Formula & System & Functional & Remark & Result \\
\hline
scission of surface-bound CH$_{2}$CO into surface-bound CH$_{2}$ and CO on W(110) & - & optB88-vdW//rev-vdW-DF2 & the same calculation in rev-vdW-DF2 missed its lab check & activation energy from the adsorbed reactant 0.80 eV; saddle-point energy with respect to the gaseous reactant -2.12 eV \\
the reaction SiH* → H* + Si* on Mo(110) precovered with 6.2 Br per nm² & 1.12 nm² cell & RPBE//rev-vdW-DF2 & - & activation energy from the adsorbed reactant 0.55 eV; reverse activation barrier from the separately adsorbed products 0.56 eV; difference in gas-referenced transition-state energy between the covered and clean surfaces (covered − clean) 0.76 eV \\
surface reaction CH$_{3}$Cl_ads → CH$_{3}$_ads + Cl_ads on RhAl(110), Al/Rh termination & - & r2SCAN+rVV10//rev-vdW-DF2 & the same calculation in rev-vdW-DF2 missed its lab check & activation energy from the adsorbed reactant 0.69 eV; saddle-point energy with respect to the gaseous reactant 0.10 eV \\
reaction Al(CH3CH(CH2)CH3)(dmap)* → Al(dmap)* + CH3CH(CH2)CH3* on Al-terminated θ-CuAl2(001) & dmap: 1-dimethylamino-2-propoxide & rev-vdW-DF2 & this method missed its lab check & activation energy from the adsorbed reactant 0.63 eV \\
reaction Ni(tmeda)Cl2* → Ni(CH3N(CH2)CH2CH2N(CH3)CH3)Cl2* + H* on Ni/Si-terminated NiSi(111) & tmeda: tetramethylethylenediamine & rev-vdW-DF2 & this method missed its lab check; it probably has a faster way to split & activation energy from the adsorbed reactant 1.63 eV; saddle-point energy with respect to the gaseous reactant -0.58 eV \\
reaction Mo(HN(CH3)2)N* → MoN* + HN(CH3)2* on Mo/N-terminated β-Mo2N(001) & - & r2SCAN+rVV10//rev-vdW-DF2 & the same calculation in rev-vdW-DF2 missed its lab check; the program warned about an electronic state & activation energy from the adsorbed reactant 1.17 eV \\
PtSi(011) surface reaction SiH$_{3}$OC(CH$_{3}$)(CHC(CH$_{3}$)(O)) → SiH$_{2}$OC(CH$_{3}$)(CHC(CH$_{3}$)(O)) + H (all species adsorbed, Si termination, axes b < a < c) & - & optB88-vdW//rev-vdW-DF2 & the same calculation in rev-vdW-DF2 missed its lab check; a lower, chelated state may have been missed & activation energy from the adsorbed reactant 0.52 eV \\
surface reaction CH$_{3}$N(CH$_{3}$)CH$_{2}$CN(CH)CH$_{3}$_ads → CH$_{3}$N(CH$_{2}$)CH$_{2}$CN(CH)CH$_{3}$_ads + H_ads on CoAl(110), Al/Co termination & - & RPBE//rev-vdW-DF2 & - & activation energy from the adsorbed reactant 0.86 eV \\
reaction Ir(CH2CHCHCH2)(Cp)* → Ir(cyclo[CCHCHCHCH])(CH2CHCHCH2)* + H* on Ir(111) & - & r2SCAN+rVV10//rev-vdW-DF2 & the same calculation in rev-vdW-DF2 missed its lab check & activation energy from the adsorbed reactant 0.37 eV; saddle-point energy with respect to the gaseous reactant -0.97 eV \\
the reaction ZrCl* → Zr* + Cl* on Si-terminated ZrSi2(021) (axes c < a < b) & - & RPBE//rev-vdW-DF2 & - & activation energy from the adsorbed reactant 1.64 eV \\
the reaction SiCl3OH* → SiCl3* + OH* on Si-terminated Mo5Si3(110) & - & optB88-vdW//rev-vdW-DF2 & the same calculation in rev-vdW-DF2 missed its lab check; the saddle is mainly another motion than the bond's breaking & activation energy from the adsorbed reactant 0.75 eV; saddle-point energy with respect to the gaseous reactant 0.15 eV \\
splitting of AlH$_{2}$(CH$_{3}$)* into AlH$_{2}$* + CH$_{3}$* on the mixed aluminum/nickel-terminated NiAl(110) surface & - & r2SCAN+rVV10//rev-vdW-DF2 & the same calculation in rev-vdW-DF2 missed its lab check & activation energy from the adsorbed reactant 0.85 eV; saddle-point energy with respect to the gaseous reactant -1.71 eV \\
the reaction cyclo[CH2CH2CH2CHCHCH]* → chd* + H* on Si-terminated tetragonal MoSi2(112) & chd: 1,3-cyclohexadiene & rev-vdW-DF2 & this method missed its lab check; the barrier may be too low, as DFT didn't follow the whole path & activation energy from the adsorbed reactant 0.91 eV \\
the reaction Zn(iPr-amd)(C2H5)* → Zn(C2H5)* + iPr-amd* on Cu(111) & iPr-amd: N,N'-diisopropylacetamidinate & RPBE//rev-vdW-DF2 & the reactant is unbound in this method, so this means little; the top lies below the separated reactants or products & activation energy from the adsorbed reactant -0.17 eV \\
reaction Ta((CH3)3CN)(NH3)* → Ta((CH3)3CN)(NH2)* + H* on N-terminated ε-TaN(10-11) & - & RPBE//rev-vdW-DF2 & - & activation energy from the adsorbed reactant 0.56 eV \\
the reaction SiClN(C(CH3)(NCH3))(CH3)* → Me-amd* + SiCl* on Si-terminated NiSi2(111) & Me-amd: N,N'-dimethylacetamidinate & RPBE//rev-vdW-DF2 & - & activation energy from the adsorbed reactant 0.86 eV \\
loss of one H atom from adsorbed CH$_{3}$CH(CH$_{3}$)CH$_{3}$ to the surface, forming CH$_{3}$CH(CH$_{2}$)CH$_{3}$* and H*, on Al-terminated RuAl(100) & - & rev-vdW-DF2 & this method missed its lab check & activation energy from the adsorbed reactant 1.45 eV; saddle-point energy with respect to the gaseous reactant 1.09 eV \\
surface reaction SiH$_{3}$SiH$_{2}$SiH$_{2}$(a) → SiH$_{3}$SiH$_{2}$(a) + SiH$_{2}$(a) over Si-terminated IrSi(011) (axes b < a < c) & - & rev-vdW-DF2 & this method missed its lab check; an adsorbate has partly split; a lower path, on which other bonds change too, may exist & activation energy from the adsorbed reactant 0.74 eV \\
reaction Ru(C2H5)Cp(CO)2* → Ru(C2H5)Cp(CO)* + CO* on Ru(0001) precovered with 5.0 C2H5 per nm² & slab area 1.59 × 10⁻¹⁴ cm² per cell & r2SCAN+rVV10//rev-vdW-DF2 & the same calculation in rev-vdW-DF2 missed its lab check on clean surfaces' barriers; the layer rearranges into a higher form than its reference, and a lower one may exist; the search may have missed a lower arrangement of the layer & activation energy from the adsorbed reactant 0.65 eV; saddle-point energy with respect to the gaseous reactant -0.96 eV \\
bond scission in adsorbed SiH$_{3}$N(CH$_{3}$)$_{2}$ yielding SiH$_{2}$N(CH$_{3}$)$_{2}$* + H* on the Si/Ti-terminated (131) plane of the C54 polymorph of TiSi$_{2}$ (Miller indices for a < b < c) & - & RPBE//rev-vdW-DF2 & the top lies below the separated reactants or products & activation energy from the adsorbed reactant -0.01 eV; saddle-point energy with respect to the gaseous reactant -0.64 eV \\
elementary step SiH$_{3}$OC(CH$_{3}$)(CHC(CH$_{3}$)(O))* → SiH$_{2}$OC(CH$_{3}$)(CHC(CH$_{3}$)(O))* + H* over the Pt(111) slab & - & r2SCAN+rVV10//rev-vdW-DF2 & the same calculation in rev-vdW-DF2 missed its lab check; a lower, chelated state may have been missed; it probably has a faster way to split; the saddle is mainly another motion than the bond's breaking; the top lies below the separated reactants or products & activation energy from the adsorbed reactant -0.02 eV \\
the reaction Al(N(CH3)2)(CH3)* → Al(CH3)* + N(CH3)2* on Al-terminated γ-TiAl(110) & - & rev-vdW-DF2 & this method missed its lab check & activation energy from the adsorbed reactant 0.71 eV \\
surface reaction AlClI_ads → AlI_ads + Cl_ads on IrAl(110), Al/Ir termination & - & RPBE//rev-vdW-DF2 & - & activation energy from the adsorbed reactant 0.81 eV \\
loss of one I atom from adsorbed CH$_{3}$I to the surface, forming CH$_{3}$* and I*, on Si-terminated TaSi$_{2}$(10$\bar{1}$2) & - & RPBE//rev-vdW-DF2 & - & activation energy from the adsorbed reactant 0.77 eV; saddle-point energy with respect to the gaseous reactant 0.78 eV \\
the reaction CCCC* → 2 C2* on Al-terminated Al3Ta(110) & - & r2SCAN+rVV10//rev-vdW-DF2 & the same calculation in rev-vdW-DF2 missed its lab check & activation energy from the adsorbed reactant 0.68 eV \\
SiFI₃* → SiFI₂* + I* on Co/Si-terminated CoSi(100) & - & RPBE//rev-vdW-DF2 & the barrier may be too low, as DFT didn't follow the whole path & activation energy from the adsorbed reactant 0.06 eV; saddle-point energy with respect to the gaseous reactant -1.17 eV \\
CH$_{2}$NH$_{2}$* → CHNH$_{2}$* + H* on Ru/Si-terminated RuSi(110) with the CsCl structure & - & r2SCAN+rVV10//rev-vdW-DF2 & the same calculation in rev-vdW-DF2 missed its lab check & activation energy from the adsorbed reactant 0.67 eV \\
surface reaction NH$_{2}$_ads → NH_ads + H_ads on TiN(100), N/Ti termination & - & rev-vdW-DF2 & this method missed its lab check & activation energy from the adsorbed reactant 1.61 eV \\
reaction Rh(hfac)* → Rh(CF3C(O)CC(CF3)O)* + H* on Rh(211) & hfac: hexafluoroacetylacetonate & optB88-vdW//rev-vdW-DF2 & the same calculation in rev-vdW-DF2 missed its lab check & activation energy from the adsorbed reactant 1.15 eV \\
AlH* → Al* + H* on Al-terminated Al$_{3}$Ti(110) & - & RPBE//rev-vdW-DF2 & - & activation energy from the adsorbed reactant 0.63 eV \\
reaction NH* → H* + N* on Sc/Si-terminated ScSi(010) (axes c < a < b) & - & RPBE//rev-vdW-DF2 & the program warned about an electronic state & activation energy from the adsorbed reactant 1.36 eV \\
elementary step Si$_{2}$* → 2 Si* on Al$_{3}$Sc(111) with mixed Al/Sc termination & - & optB88-vdW//rev-vdW-DF2 & the same calculation in rev-vdW-DF2 missed its lab check; the saddle has no imaginary mode on a rigid slab; the barrier may be too low, as DFT didn't follow the whole path & activation energy from the adsorbed reactant 0.15 eV \\